First-principles data

compound, case, method, remark, energy relative to the polar form [meV per 4-atom cell]
monolayer SnTe (SnS type), "at -2% strain along the zigzag axis with the other axis held, in a form with no polar shift, on the polar form's lattice", LDA, not checked against measurements; it has no polar well, 0.00
an SnS-type monolayer of GeS, "in a form with no polar shift, on the polar form's lattice", LDA, not checked against measurements, 80.82
an SnS-type monolayer of SnSe, "at +2% strain along the zigzag axis with the other axis held, in a form with the cell's two metals shifted opposite ways, on the polar form's lattice", r²SCAN, not checked against measurements, 86.28
monolayer GeSe (SnS type), "in a form with no polar shift, on its own relaxed lattice", r²SCAN, "not checked against measurements; the gap closes away from the polar form, so it's sensitive to the k-mesh", 177.35